Relaxed structures from a DFT study of interstitial C at the (110) twin boundary in MnP-type NiSi

They can include metastable forms and reference structures, such as a clean host or a free molecule. Learned potentials proposed many of the starting structures, and made any amorphous part.

A slab (1 C, 72 Ni and 72 Si atoms), relaxed in r2SCAN with the first 24 atoms held:
145
Lattice="5.5689 6.1081 0 -5.5689 6.1081 0 0 0 37.12" pbc="T T F"
Si -1.821 2.359 17.306
Si -1.821 8.467 17.306
Ni 0.339 1.717 17.931
Ni -2.386 4.613 17.909
Ni 3.183 4.613 17.909
Ni 0.339 7.825 17.931
Si 1.032 3.9 18.268
Si 1.032 10.008 18.268
Si -3.737 6.305 18.835
Si 1.832 6.305 18.835
Ni -0.304 5.476 19.248
Ni -3.089 8.527 19.225
Ni 2.48 8.527 19.225
Ni -0.304 11.584 19.248
Si -0.96 3.261 19.644
Si -0.96 9.369 19.644
Si -1.754 6.962 20.218
Si 3.815 6.962 20.218
Ni -2.452 4.786 20.535
Ni 3.117 4.786 20.535
Ni 0.395 1.574 20.56
Ni 0.395 7.682 20.56
Si -4.607 5.432 21.175
Si 0.962 5.431 21.175
Si -1.678 5.715 6.491
Si 3.89 5.715 6.491
Ni 0.267 0.666 6.889
Ni -2.466 3.627 6.943
Ni 3.103 3.627 6.943
Ni 0.267 6.774 6.888
Si 0.972 2.783 7.089
Si 0.972 8.891 7.089
Si -3.855 5.219 7.543
Si 1.714 5.219 7.543
Ni -3.097 7.356 8.021
Ni 2.472 7.356 8.021
Ni -0.347 4.448 8.071
Ni -0.347 10.557 8.071
Si -0.967 6.74 8.692
Si 4.602 6.74 8.692
Si -1.86 2.969 8.978
Si -1.86 9.077 8.978
Ni 0.361 2.3 9.464
Ni -2.452 5.244 9.476
Ni 3.117 5.244 9.476
Ni 0.361 8.408 9.464
Si 0.935 4.535 9.973
Si 0.935 10.644 9.973
Si -3.681 6.993 10.336
Si 1.888 6.993 10.336
Ni 2.45 3.13 10.918
Ni -0.332 6.241 10.873
Ni 5.237 6.241 10.873
Ni 2.45 9.238 10.918
Si -0.926 2.394 11.379
Si -0.926 8.502 11.379
Si -1.857 4.844 11.763
Si 3.712 4.844 11.763
Ni 0.348 4.104 12.251
Ni -2.438 7.094 12.316
Ni 3.131 7.094 12.316
Ni 0.348 10.212 12.25
Si -4.627 6.369 12.77
Si 0.942 6.37 12.77
Si 1.856 2.697 13.177
Si 1.856 8.805 13.176
Ni -0.329 1.974 13.664
Ni -3.115 4.958 13.698
Ni 2.454 4.958 13.698
Ni -0.329 8.082 13.665
Si -0.923 4.232 14.151
Si -0.923 10.34 14.15
Si -1.835 6.657 14.597
Si 3.735 6.657 14.597
Ni -5.215 5.936 15.037
Ni 0.354 5.936 15.037
Ni -2.43 2.811 15.075
Ni -2.431 8.919 15.075
Si 0.942 2.056 15.608
Si 0.942 8.164 15.608
Si -3.677 4.532 15.966
Si 1.892 4.533 15.966
Ni -0.319 3.791 16.381
Ni -0.319 9.899 16.378
Ni -3.122 6.759 16.514
Ni 2.448 6.759 16.513
Si -0.886 6.076 17
Si 4.683 6.076 17
Si 1.899 3.035 21.461
Si 1.895 9.144 21.464
Ni -0.343 9.832 21.949
Ni -0.34 3.725 21.961
Ni -3.1 6.856 22.112
Ni 2.462 6.857 22.113
Si -0.893 1.487 22.496
Si -0.883 7.601 22.512
Si -1.841 5.126 22.877
Si 3.727 5.126 22.868
Ni -2.432 2.897 23.417
Ni -5.211 5.886 23.409
Ni 0.347 5.88 23.421
Ni -2.425 9.008 23.416
Si 0.972 3.623 23.851
Si 0.957 9.727 23.854
Si 1.848 7.318 24.346
Si -3.678 7.307 24.353
Ni -0.324 1.932 24.725
Ni -3.115 5.056 24.809
Ni 2.447 5.066 24.806
Ni -0.333 8.035 24.778
Si 4.624 5.806 25.307
Si -0.93 5.81 25.359
Si -1.836 3.344 25.659
Si -1.856 9.444 25.655
Ni 0.365 4.079 26.096
Ni 0.35 10.185 26.093
Ni 3.115 7.207 26.242
Ni -2.425 7.202 26.323
Si 0.934 1.802 26.649
Si 0.9 7.959 26.762
Si -3.758 5.514 27.094
Si 1.781 5.541 27.122
Ni 2.443 3.306 27.524
Ni 5.217 6.181 27.525
Ni 2.456 9.381 27.565
Ni -0.337 6.291 27.684
Si -0.906 3.988 27.984
Si -0.937 10.062 27.985
Si 3.789 7.65 28.453
Si -1.846 7.754 28.72
Ni 0.402 2.326 28.795
Ni -2.353 5.494 28.828
Ni 3.116 5.362 28.954
Ni 0.293 8.463 29.113
Ni 0.955 10.835 29.225
Si 0.899 6.242 29.663
C -3.28 8.248 29.836
Si 1.766 3.891 29.926
Si -2.822 3.606 29.957
Ni -0.398 4.41 30.148
Si -4.063 6.658 30.105
Ni 4.909 6.434 30.169
Ni 2.592 7.549 30.277
Si -0.908 10.278 30.452
Si -0.953 2.387 30.957

A slab (72 Ni and 72 Si atoms), relaxed in r2SCAN with the first 24 atoms held:
144
Lattice="5.5689 6.1081 0 -5.5689 6.1081 0 0 0 37.12" pbc="T T F"
Si -1.821 2.359 17.306
Si -1.821 8.467 17.306
Ni 0.339 1.717 17.931
Ni -2.386 4.613 17.909
Ni 3.183 4.613 17.909
Ni 0.339 7.825 17.931
Si 1.032 3.9 18.268
Si 1.032 10.008 18.268
Si -3.737 6.305 18.835
Si 1.832 6.305 18.835
Ni -0.304 5.476 19.248
Ni -3.089 8.527 19.225
Ni 2.48 8.527 19.225
Ni -0.304 11.584 19.248
Si -0.96 3.261 19.644
Si -0.96 9.369 19.644
Si -1.754 6.962 20.218
Si 3.815 6.962 20.218
Ni -2.452 4.786 20.535
Ni 3.117 4.786 20.535
Ni 0.395 1.574 20.56
Ni 0.395 7.682 20.56
Si -4.607 5.432 21.175
Si 0.962 5.431 21.175
Si -1.679 5.717 6.49
Si 3.889 5.717 6.492
Ni 0.266 0.667 6.888
Ni -2.467 3.629 6.943
Ni 3.102 3.629 6.943
Ni 0.266 6.776 6.888
Si 0.971 2.785 7.089
Si 0.972 8.893 7.089
Si -3.855 5.22 7.543
Si 1.713 5.22 7.543
Ni -3.098 7.357 8.021
Ni 2.471 7.357 8.02
Ni -0.348 4.45 8.071
Ni -0.348 10.558 8.071
Si -0.968 6.741 8.691
Si 4.602 6.741 8.692
Si -1.86 2.97 8.978
Si -1.86 9.078 8.978
Ni 0.36 2.302 9.464
Ni -2.453 5.245 9.476
Ni 3.116 5.245 9.476
Ni 0.36 8.409 9.463
Si 0.934 4.537 9.973
Si 0.934 10.645 9.973
Si -3.681 6.994 10.336
Si 1.888 6.994 10.336
Ni 2.449 3.131 10.918
Ni -0.333 6.242 10.872
Ni 5.236 6.242 10.873
Ni 2.449 9.239 10.918
Si -0.927 2.395 11.379
Si -0.927 8.504 11.379
Si -1.858 4.845 11.763
Si 3.711 4.845 11.763
Ni 0.347 4.105 12.251
Ni -2.438 7.096 12.316
Ni 3.131 7.096 12.316
Ni 0.348 10.213 12.251
Si -4.627 6.37 12.77
Si 0.942 6.371 12.77
Si 1.856 2.698 13.176
Si 1.856 8.806 13.177
Ni -0.329 1.975 13.665
Ni -3.116 4.959 13.698
Ni 2.453 4.959 13.698
Ni -0.329 8.083 13.665
Si -0.924 4.233 14.151
Si -0.924 10.341 14.151
Si -1.835 6.658 14.596
Si 3.734 6.658 14.597
Ni -5.215 5.937 15.037
Ni 0.353 5.936 15.036
Ni -2.431 2.811 15.075
Ni -2.431 8.919 15.074
Si 0.941 2.056 15.608
Si 0.942 8.164 15.608
Si -3.678 4.533 15.966
Si 1.891 4.532 15.966
Ni -0.319 3.792 16.379
Ni -0.319 9.899 16.379
Ni -3.122 6.76 16.513
Ni 2.447 6.759 16.513
Si -0.886 6.076 16.999
Si 4.683 6.076 17
Si 1.898 3.036 21.466
Si 1.896 9.143 21.461
Ni -0.342 3.723 21.95
Ni -0.34 9.83 21.956
Ni -3.107 6.864 22.109
Ni 2.465 6.859 22.125
Si -0.888 1.496 22.513
Si -0.895 7.602 22.505
Si -1.84 5.131 22.861
Si 3.738 5.13 22.856
Ni -2.431 2.909 23.417
Ni -5.214 5.89 23.419
Ni 0.35 5.888 23.405
Ni -2.432 9.012 23.433
Si 0.955 3.625 23.852
Si 0.962 9.737 23.853
Si -3.702 7.315 24.345
Si 1.856 7.325 24.361
Ni -0.332 8.067 24.749
Ni -0.321 1.934 24.769
Ni -3.114 5.055 24.797
Ni 2.45 5.072 24.765
Si -0.936 5.818 25.311
Si 4.638 5.813 25.338
Si -1.852 3.328 25.654
Si -1.846 9.487 25.691
Ni 0.331 4.078 26.097
Ni 0.348 10.211 26.118
Ni -2.406 7.24 26.228
Ni 3.118 7.175 26.29
Si 0.965 1.857 26.727
Si 0.884 7.963 26.721
Si 1.756 5.504 27.016
Si -3.719 5.547 27.067
Ni 2.421 9.428 27.51
Ni 2.48 3.291 27.641
Ni -0.377 6.242 27.609
Ni 5.308 6.24 27.597
Si -0.978 4.023 28.029
Si -0.911 10.062 28.081
Si 3.806 7.784 28.459
Si -1.844 7.666 28.582
Ni 3.155 5.57 28.716
Ni 0.409 2.435 28.925
Ni -2.491 5.453 28.964
Ni 0.402 8.403 28.964
Si 0.947 6.245 29.531
Si -4.15 6.732 29.623
Ni 0.496 10.788 29.688
Si 1.873 3.978 29.867
Si 2.322 9.615 29.932
Ni -0.317 4.53 30.125
Ni 4.86 6.704 30.268
Ni 2.57 7.511 30.287
Si 4.056 4.673 30.72
Si -1.153 2.653 30.985

A slab (72 Ni and 72 Si atoms), relaxed in r2SCAN with the first 24 atoms held:
144
Lattice="5.5689 6.1081 0 -5.5689 6.1081 0 0 0 37.12" pbc="T T F"
Si -1.821 2.359 17.306
Si -1.821 8.467 17.306
Ni 0.339 1.717 17.931
Ni -2.386 4.613 17.909
Ni 3.183 4.613 17.909
Ni 0.339 7.825 17.931
Si 1.032 3.9 18.268
Si 1.032 10.008 18.268
Si -3.737 6.305 18.835
Si 1.832 6.305 18.835
Ni -0.304 5.476 19.248
Ni -3.089 8.527 19.225
Ni 2.48 8.527 19.225
Ni -0.304 11.584 19.248
Si -0.96 3.261 19.644
Si -0.96 9.369 19.644
Si -1.754 6.962 20.218
Si 3.815 6.962 20.218
Ni -2.452 4.786 20.535
Ni 3.117 4.786 20.535
Ni 0.395 1.574 20.56
Ni 0.395 7.682 20.56
Si -4.607 5.432 21.175
Si 0.962 5.431 21.175
Si -1.679 5.724 6.491
Si 3.889 5.725 6.492
Ni 0.266 0.675 6.889
Ni -2.467 3.636 6.943
Ni 3.101 3.636 6.943
Ni 0.266 6.783 6.889
Si 0.971 2.792 7.089
Si 0.971 8.9 7.089
Si -3.856 5.227 7.543
Si 1.713 5.227 7.543
Ni -3.098 7.364 8.02
Ni 2.471 7.364 8.021
Ni -0.348 4.457 8.072
Ni -0.348 10.565 8.072
Si -0.968 6.748 8.692
Si 4.601 6.748 8.693
Si -1.86 2.977 8.978
Si -1.86 9.085 8.979
Ni 0.36 2.308 9.463
Ni -2.453 5.252 9.476
Ni 3.116 5.252 9.476
Ni 0.36 8.416 9.464
Si 0.934 4.543 9.974
Si 0.934 10.652 9.973
Si -3.682 7.001 10.336
Si 1.887 7.001 10.337
Ni 2.449 3.137 10.918
Ni -0.333 6.248 10.873
Ni 5.236 6.248 10.873
Ni 2.449 9.245 10.918
Si -0.927 2.401 11.379
Si -0.927 8.509 11.379
Si -1.858 4.851 11.764
Si 3.711 4.851 11.764
Ni 0.347 4.11 12.252
Ni -2.438 7.101 12.317
Ni 3.131 7.101 12.317
Ni 0.347 10.218 12.251
Si -4.627 6.375 12.77
Si 0.942 6.376 12.77
Si 1.856 2.703 13.177
Si 1.855 8.811 13.176
Ni -0.329 1.979 13.664
Ni -3.116 4.963 13.698
Ni 2.453 4.963 13.699
Ni -0.329 8.088 13.665
Si -0.924 4.236 14.152
Si -0.925 10.345 14.151
Si -1.834 6.661 14.597
Si 3.734 6.661 14.597
Ni -5.216 5.939 15.037
Ni 0.353 5.939 15.036
Ni -2.431 2.814 15.074
Ni -2.431 8.922 15.075
Si 0.942 2.058 15.608
Si 0.942 8.166 15.608
Si -3.678 4.534 15.966
Si 1.89 4.535 15.967
Ni -0.32 3.792 16.38
Ni -0.32 9.9 16.378
Ni -3.122 6.76 16.512
Ni 2.447 6.761 16.513
Si -0.887 6.076 17
Si 4.683 6.076 17
Si 1.898 3.035 21.46
Si 1.896 9.143 21.472
Ni -0.344 3.724 21.952
Ni -0.339 9.832 21.957
Ni -3.101 6.856 22.105
Ni 2.46 6.86 22.118
Si -0.898 1.489 22.497
Si -0.882 7.599 22.513
Si -1.837 5.13 22.873
Si 3.732 5.132 22.87
Ni -2.435 2.904 23.427
Ni -5.219 5.879 23.411
Ni 0.357 5.887 23.422
Ni -2.42 9.014 23.412
Si 0.981 3.624 23.829
Si 0.959 9.738 23.872
Si -3.708 7.318 24.326
Si 1.858 7.324 24.369
Ni -0.334 1.937 24.719
Ni -3.111 5.064 24.807
Ni 2.463 5.075 24.802
Ni -0.326 8.047 24.774
Si -0.918 5.816 25.344
Si 4.631 5.822 25.337
Si -1.852 3.335 25.662
Si -1.869 9.434 25.661
Ni 0.393 4.092 26.043
Ni 0.344 10.2 26.123
Ni -2.453 7.179 26.233
Ni 3.115 7.206 26.284
Si 0.891 1.785 26.666
Si 0.889 7.964 26.806
Si -3.7 5.47 27.144
Si 1.813 5.507 27.133
Ni 2.395 3.222 27.54
Ni -0.307 6.227 27.642
Ni 5.209 6.203 27.571
Ni 2.495 9.36 27.573
Si -0.878 3.951 27.894
Si -1.004 10.071 27.982
Si -1.953 7.572 28.531
Si 3.677 7.576 28.67
Ni 0.361 2.238 28.904
Ni 3.03 5.277 29.026
Ni -2.281 5.352 28.976
Ni 0.039 8.401 29.113
Ni 0.971 10.696 29.14
Ni 0.566 4.642 29.555
Si 1.339 6.707 29.745
Si 2.24 3.189 29.9
Si -3.936 6.652 29.887
Ni 2.307 8.743 30.004
Ni 5.025 6.359 30.124
Si -1.225 3.45 30.305
Si -0.838 10.301 30.509
Si -1.565 8.104 31.051
